With DFT (LDA), we obtain for a Nb-on-Zr substitution (NbZr) (site 2 of 2) in HfZr4N5 (space group I4/mmm) (25% Nb-doped) (remark: doubtful: the average over energy may be far from the value at the Fermi level itself, and can even change the other way) a mean density of states in a window of roughly ±0.4 eV centred on E_F of 0.330 states/eV per atom. With DFT (r2SCAN), we obtain for a neutral Ru vacancy (VRu) in Ru4Ir4Co (space group I4/mmm) (27-site supercell) a mean density of states in a window of roughly ±0.4 eV centred on E_F of 0.987 states/eV per atom, a spin polarisation near the Fermi level of -5.23 %, a net spin magnetic moment per cell of 4.083 μ_B and a largest local spin magnetic moment μ_spin of 1.769 μ_B.